{"formula": "monoclinic HfO₂", "sg": "P2₁/c, #14", "case": "As on the Hf site (As_Hf), charge 0, spin 1/2, about C1 symmetry, nucleus: O with 3 Hf at 2.12 to 2.19 Å, 2.46 Å from the atom with the most spin", "xc": "r²SCAN on HSE06 geometries", "remark": "this charge is never the stable one", "quadrupole coupling eQVzz/h of ¹⁷O [MHz]": -1.86, "net spin on the atom (in its Voronoi cell) [electrons]": 0.135}
{"formula": "rutile TiO2", "sg": "P42/mnm", "case": "interstitial H next to interstitial H, charge 0, spin 1, about C1 symmetry, nucleus: O with 3 Ti at 1.87 to 2.02 Å, 2.02 Å from the atom with the most spin, mean of 2 alike", "xc": "HSE", "remark": "the sign means little, as η is near 1", "quadrupole coupling eQVzz/h of ¹⁷O [MHz]": 1.29, "field-gradient asymmetry η": 0.97}
{"formula": "alpha-Al₂O₃", "case": "N on the O site (N_O), charge +2, spin 1/2, about C1 symmetry, nucleus: O with 1 N at 1.44 Å and 3 Al at 1.86 to 2.15 Å, 1.44 Å from the atom with the most spin", "xc": "r²SCAN on HSE06 geometries", "quadrupole coupling eQVzz/h of ¹⁷O [MHz]": -13.3, "net spin on the atom (in its Voronoi cell) [electrons]": 0.061}
{"formula": "alpha-quartz SiO2", "sg": "P3221", "case": "interstitial Cu, charge +2, spin 1/2, about C1 symmetry, nucleus: O with 2 Si at 1.65 to 1.67 Å and 1 Cu at 2.23 Å, 2.23 Å from the atom with the most spin", "xc": "PBEsol on HSE06 geometries", "remark": "the sign means little, as η is near 1", "quadrupole coupling eQVzz/h of ¹⁷O [MHz]": 4.73}